PBE predicts that CaPb2 [P63/mmc] (-1% biaxial strain in the (0001) plane) has an electronic density of states near the Fermi level (within about 0.2 eV) of 0.442 states/eV per atom.

PBE predicts that orthorhombic Fe14CoNi [#65] (-0.5% (001) biaxial strain) has a mean atomic volume of 11 Å^3/atom.